Calculated properties

When an O atom (bonded to 1 Ga and 2 Zn; 3.25 Å from the defect) at an O vacancy holding one H (charge -1; as H on metal; the missing O was bonded to 2 In and 2 Zn; nearest metals Zn at 1.9 Å, In at 2.0 Å, In at 2.5 Å, Zn at 2.8 Å and In at 3.5 Å) in non-crystalline InGaZnO<sub>4</sub> formed by cooling at 270 kelvin per picosecond is calculated with HSE06 on r2SCAN geometries (remark: such values missed their lab check; a learned potential made the glass; metals trap two of the electrons, and in HSE06 such forms are almost never as stable as charge +1; includes a lasting rearrangement of the glass), the C_Q (e²qQ/h) of ¹⁷O is 4.72 MHz.